crystal	system	method	remark	initial-state part of the As 3d shift (relative to the mean line inside the In0.5Ga0.5As without the defect) [eV]	final-state (screening) part of the As 3d shift (relative to the mean line inside the In0.5Ga0.5As without the defect) [eV]
Al2O3 film on the In0.5Ga0.5As(110) substrate	As atom (bonded to 1 Si at 2.42 Å, 1 Ga at 2.48 Å and 1 In at 2.67 Å; bonded to the added Si; 0.5 Å into the In0.5Ga0.5As from the interface) at a Ga dangling bond (backed by three As) with Si in place of the Ga (charge +1; spin moment 1 μB; 1.0 Å into the In0.5Ga0.5As from the interface) in a stack	PBEsol ΔSCF on HSE06 geometries	atoms' shifts narrowly missed their lab check; one small model of the interface; the alloy is an ordered stand-in	0.27	-0.01